Calculated properties

r²SCAN predicts that GeSi3Ti3W (Pm) has a cell length a of 4.893 Å, a b of 3.018 Å and a cell parameter along the c axis of 8.146 Å.